Calculated properties

Task: estimate the LAK on r2SCAN geometries result for an In atom (with a share of the trapped electrons; neighbours O at 2.18, 2.23, 2.28 and 2.38 Å; nearest metal Zn at 2.57 Å; 1.72 Å from the defect) at an O vacancy holding one H (charge -1; as H on metal; the missing O was bonded to 3 In and 1 Zn; nearest metals In at 1.7 Å, Zn at 2.0 Å, In at 2.5 Å, In at 2.7 Å and In at 2.8 Å) in reduced-density amorphous InGaZnO4 (ρ = 5.53 g cm⁻³) (remark: such values missed their lab check, which had only other elements; a learned potential made the glass; it may ionize in a larger cell; metals trap two of the electrons, and in HSE06 such forms are almost never as stable as charge +1).
Answer: ¹¹⁵In nuclear quadrupole coupling constant (C_Q) -273 MHz and η (EFG) 0.28